Computed values

r2SCAN run on Tl3MnFeSe4 (space group P1, no. 1) finished: mass per unit volume = 6.45 g/cc, energy relative to competing phases = 24 meV/atom, crystal binding energy relative to isolated atoms = 3.26 eV/atom
r2SCAN run on rhombohedral scandium trifluoride (space group R-3c, no. 167) finished: mass per unit volume = 2.64 g/cc, crystal binding energy relative to isolated atoms = 5.92 eV/atom [experiment: density = 2.62 g/cm³; ScF3 (Pm-3m): cohesive energy = 5.86 eV per atom (heats of formation)]
r2SCAN run on ordered Li4Sn0.5Si0.5 (space group R-3m, no. 166) finished: mass per unit volume = 2.02 g/cc, energy relative to competing phases = 30 meV/atom, crystal binding energy relative to isolated atoms = 2.35 eV/atom, Fermi-level density of states = 0.18 per eV per atom
r2SCAN+rVV10 run on TiOsP (space group P4/nmm) finished: mass per unit volume = 10.28 g/cc, energy relative to competing phases = 234 meV/atom, crystal binding energy relative to isolated atoms = 6.39 eV/atom, Fermi-level density of states = 0.63 per eV per atom